Simulation summary

amorphous Si71B23Al6 oxide | r2SCAN+rVV10 (remark: a learned potential made the glass) | density 2.152 g/cm³ | Young's modulus 52.1 GPa | mean coordination of the cations 3.76 | mean bond length 1.581 Å | formation energy -2.87 eV/atom
a-Ga₂₄Sb₂₅Te₅₁ (at.%) | r2SCAN with HSE06's shift (remark: a learned potential made the glass) | refractive index at 1550 nm 4.302
a-Ga₁₀Ge₄₉Se₄₁ (at.%) | r2SCAN with HSE06's shift (remark: a learned potential made the glass) | refractive index at 1550 nm 3.862
amorphous Sn61Ga27Ge12 oxide | r2SCAN+rVV10 (remark: a learned potential made the glass) | density 6.150 g/cm³ | Young's modulus 131 GPa | mean coordination of the cations 5.47 | mean bond length 2.007 Å | formation energy -1.80 eV/atom